At the r²SCAN+rVV10//rev-vdW-DF2 level, gaseous NbBr5 in the saturated vapor over solid Nb2Br10 (molecular crystal, space group P-1, 1 formula unit per primitive cell) (remark: the same calculation in rev-vdW-DF2 missed its lab check on differences between like compounds; melting and decomposition are ignored) shows a gas-phase mole fraction at the 1 Torr saturation temperature of 1. At the r²SCAN-D4//rev-vdW-DF2 level, gaseous Zn2Cl4 in the saturated vapor over solid ZnCl2 (framework structure, space group Pna21, 4 formula units per primitive cell) (remark: the same calculation in rev-vdW-DF2 missed its lab check on differences between like compounds; melting and decomposition are ignored) shows a gas-phase mole fraction at the 1 Torr saturation temperature of 0.019. At the rev-vdW-DF2 level, gaseous AlC3Cl2H9OSi in the saturated vapor over solid Al2(OSiMe3)2Cl4 (molecular crystal, space group P21/c, 2 formula units per primitive cell) (remark: this method missed its lab check on differences between like compounds; melting and decomposition are ignored; this method overstates metal-organics' vapor pressures, on average over tenfold; this functional's sublimation energies depend on the pseudopotentials) shows a gas-phase mole fraction at the 1 Torr saturation temperature of 2.9e-12. According to r²SCAN-D4//rev-vdW-DF2, gaseous Cd2(S2CNEt2)4 in the saturated vapor over solid Cd2(S2CNEt2)4 (molecular crystal, space group P21/c, 2 formula units per primitive cell) (remark: the same calculation in rev-vdW-DF2 missed its lab check on differences between like compounds; melting and decomposition are ignored; this method overstates metal-organics' vapor pressures, on average over tenfold) has a gas-phase mole fraction at the 1 Torr saturation temperature of 0.00057. At the PBE0-D4//rev-vdW-DF2 level, gaseous WC4F6O4 in the saturated vapor over solid W2(O2CCF3)4 (molecules joined by long bonds, space group P-1, 1 formula unit per primitive cell, hypothetical packing copied from the Mo analogue) (remark: the same calculation in rev-vdW-DF2 missed its lab check on differences between like compounds; melting and decomposition are ignored; this method overstates metal-organics' vapor pressures, on average over tenfold; a very soft mode may overstate the entropy and pressure) shows a gas-phase mole fraction at the 1 Torr saturation temperature of 7.2e-35. According to r²SCAN-D4//rev-vdW-DF2, gaseous Zr2(NMe2)8 in the saturated vapor over solid Zr2(NMe2)8 (molecular crystal, space group C2/c, 2 formula units per primitive cell, hypothetical packing copied from the Hf analogue) (remark: the same calculation in rev-vdW-DF2 missed its lab check on differences between like compounds; melting and decomposition are ignored; this method overstates metal-organics' vapor pressures, on average over tenfold; a very soft mode may overstate the entropy and pressure) has a gas-phase mole fraction at the 1 Torr saturation temperature of 2.5e-09. At the r²SCAN-D4//rev-vdW-DF2 level, gaseous Al2(C7H13N2)2(Me)4 in the saturated vapor over solid Al2(C7H13N2)2(Me)4 (C7H13N2 has SMILES CC(C)[N-]C1=NCCC1) (molecular crystal, space group P21/c, 2 formula units per primitive cell) (remark: the same calculation in rev-vdW-DF2 missed its lab check on differences between like compounds; melting and decomposition are ignored; this method overstates metal-organics' vapor pressures, on average over tenfold) shows a gas-phase mole fraction at the 1 Torr saturation temperature of 0.0067. At the r²SCAN+rVV10//rev-vdW-DF2 level, gaseous ZrF4 in the saturated vapor over solid ZrF4 (framework structure, space group P42/m, 8 formula units per primitive cell) (remark: the same calculation in rev-vdW-DF2 missed its lab check on differences between like compounds; melting and decomposition are ignored) shows a gas-phase mole fraction at the 1 Torr saturation temperature of 1. According to rev-vdW-DF2, gaseous Cu2(C7H12N3)2 in the saturated vapor over solid Cu2(C7H12N3)2 (C7H12N3 has SMILES C1CN=C2[N-]CCCN2C1) (molecular crystal, space group P21/c, 2 formula units per primitive cell) (remark: this method missed its lab check on differences between like compounds; melting and decomposition are ignored; this method overstates metal-organics' vapor pressures, on average over tenfold; a very soft mode may overstate the entropy and pressure; this functional's sublimation energies depend on the pseudopotentials) has a gas-phase mole fraction at the 1 Torr saturation temperature of 1. At the PBE0-D4//rev-vdW-DF2 level, gaseous AlCCl2H3O in the saturated vapor over solid Al3(OMe)3Cl6 (molecular crystal, space group P21/c, 4 formula units per primitive cell) (remark: the same calculation in rev-vdW-DF2 missed its lab check on differences between like compounds; melting and decomposition are ignored; this method overstates metal-organics' vapor pressures, on average over tenfold) shows a gas-phase mole fraction at the 1 Torr saturation temperature of 7.1e-14. At the rev-vdW-DF2 level, gaseous AlC9F6H16NO2 in the saturated vapor over solid Al2(C7H10F6NO2)2(Me)4 (C7H10F6NO2 has SMILES COCCNCC([O-])(C(F)(F)F)C(F)(F)F) (molecular crystal, space group P21/c, 2 formula units per primitive cell, hypothetical packing copied from the In analogue) (remark: this method missed its lab check on differences between like compounds; melting and decomposition are ignored; this method overstates metal-organics' vapor pressures, on average over tenfold; this functional's sublimation energies depend on the pseudopotentials) shows a gas-phase mole fraction at the 1 Torr saturation temperature of 1. At the r²SCAN-D4//rev-vdW-DF2 level, gaseous CuC10H21N2 in the saturated vapor over solid Cu2(C10H21N2)2 (C10H21N2 has SMILES CCC(C)N=C(C)[N-]C(C)CC) (molecular crystal, space group C2/c, 2 formula units per primitive cell, an ordered model of a disordered crystal) (remark: the same calculation in rev-vdW-DF2 missed its lab check on differences between like compounds; melting and decomposition are ignored; this method overstates metal-organics' vapor pressures, on average over tenfold; the crystal's structure is less sure, from a coarse mesh; a very soft mode may overstate the entropy and pressure) shows a gas-phase mole fraction at the 1 Torr saturation temperature of 6.2e-23. At the r²SCAN+rVV10//rev-vdW-DF2 level, gaseous GaC5H12N in the saturated vapor over solid Ga2(C5H10N)2H4 (C5H10N has SMILES C1CC[N-]CC1) (molecular crystal, space group P21/c, 2 formula units per primitive cell) (remark: the same calculation in rev-vdW-DF2 missed its lab check on differences between like compounds; melting and decomposition are ignored) shows a gas-phase mole fraction at the 1 Torr saturation temperature of 7.9e-08. At the r²SCAN-D4//rev-vdW-DF2 level, gaseous BeCl2 in the saturated vapor over solid BeCl2 (chain structure, space group Ibam, 2 formula units per primitive cell) (remark: the same calculation in rev-vdW-DF2 missed its lab check on differences between like compounds; melting and decomposition are ignored) shows a gas-phase mole fraction at the 1 Torr saturation temperature of 0.57. At the r²SCAN+rVV10//rev-vdW-DF2 level, gaseous Cu2(C10H17N2)2 in the saturated vapor over solid Cu2(C10H17N2)2 (C10H17N2 has SMILES CC1(C)CC2CC(C)(C)[N-]C2=N1) (molecular crystal, space group Pbca, 4 formula units per primitive cell) (remark: the same calculation in rev-vdW-DF2 missed its lab check on differences between like compounds; melting and decomposition are ignored) shows a gas-phase mole fraction at the 1 Torr saturation temperature of 1. According to PBE0-D4//rev-vdW-DF2, gaseous Ta2I10 in the saturated vapor over solid Ta2I10 (molecular crystal, space group P-1, 1 formula unit per primitive cell, hypothetical packing copied from the Nb analogue) (remark: the same calculation in rev-vdW-DF2 missed its lab check on differences between like compounds; melting and decomposition are ignored; the crystal's vibrations may need more k-points) has a gas-phase mole fraction at the 1 Torr saturation temperature of 2.7e-06.